DFT results

Ru2ZrIn in Fm-3m, #225, compare: mixture | BEEF-vdW | formation energy in BEEF-vdW -0.378 eV per atom | spread of the formation energy over BEEF-vdW's ensemble 0.068 eV per atom | spread of the energy above the mixture of its competing phases 23 meV per atom | share of the ensemble in which it lies below the mixture of its competing phases 13 %
Ba2Nb5O9 in P4/mmm, compare: mixture | BEEF-vdW | formation energy in BEEF-vdW -2.571 eV per atom | spread of the formation energy over BEEF-vdW's ensemble 0.267 eV per atom | spread of the energy above the mixture of its competing phases 3 meV per atom | share of the ensemble in which it lies below the mixture of its competing phases 100 %
V2TcSi in Ama2, compare: mixture | BEEF-vdW | formation energy in BEEF-vdW -0.590 eV per atom | spread of the formation energy over BEEF-vdW's ensemble 0.125 eV per atom | spread of the energy above the mixture of its competing phases 2 meV per atom | share of the ensemble in which it lies below the mixture of its competing phases 100 %
WC-type TaN, compare: structure | BEEF-vdW | formation energy in BEEF-vdW -1.058 eV per atom | spread of the formation energy over BEEF-vdW's ensemble 0.205 eV per atom | spread of the energy above the lower structure in its try's report 21 meV per atom | share of the ensemble in which it lies below the lower structure in its try's report 13 % [expt.: TaN (phase not stated): formation enthalpy = -58.2 kcal/mol (298 K)]
Ta3B4C in P63/mmc, #194, compare: mixture | BEEF-vdW | formation energy in BEEF-vdW -0.649 eV per atom | spread of the formation energy over BEEF-vdW's ensemble 0.122 eV per atom | spread of the energy above the mixture of its competing phases 29 meV per atom | share of the ensemble in which it lies below the mixture of its competing phases 26 %
Tm3Lu3AuBi2 in P-62m, #189, compare: mixture | BEEF-vdW | formation energy in BEEF-vdW -0.494 eV per atom | spread of the formation energy over BEEF-vdW's ensemble 0.158 eV per atom | spread of the energy above the mixture of its competing phases 57 meV per atom | share of the ensemble in which it lies below the mixture of its competing phases 35 %
LiCo3Rh4 in P4/mmm, #123, compare: mixture | BEEF-vdW | formation energy in BEEF-vdW 0.025 eV per atom | spread of the formation energy over BEEF-vdW's ensemble 0.065 eV per atom | spread of the energy above the mixture of its competing phases 32 meV per atom | share of the ensemble in which it lies below the mixture of its competing phases 0.0 %
Be2VN3 in Cmc21, #36, compare: mixture | BEEF-vdW | formation energy in BEEF-vdW -0.861 eV per atom | spread of the formation energy over BEEF-vdW's ensemble 0.255 eV per atom | spread of the energy above the mixture of its competing phases 96 meV per atom | share of the ensemble in which it lies below the mixture of its competing phases 26 %
Na2PdC2 in P-3m1, compare: mixture | BEEF-vdW | formation energy in BEEF-vdW -0.025 eV per atom | spread of the formation energy over BEEF-vdW's ensemble 0.132 eV per atom | spread of the energy above the mixture of its competing phases 95 meV per atom | share of the ensemble in which it lies below the mixture of its competing phases 35 %
W7Os3B2C6 in P-6m2, #187, compare: mixture | BEEF-vdW | formation energy in BEEF-vdW -0.136 eV per atom | spread of the formation energy over BEEF-vdW's ensemble 0.113 eV per atom | spread of the energy above the mixture of its competing phases 13 meV per atom | share of the ensemble in which it lies below the mixture of its competing phases 21 %
MoPt3 in Pmmn, compare: mixture | BEEF-vdW | formation energy in BEEF-vdW -0.257 eV per atom | spread of the formation energy over BEEF-vdW's ensemble 0.088 eV per atom | spread of the energy above the mixture of its competing phases 6 meV per atom | share of the ensemble in which it lies below the mixture of its competing phases 0.0 %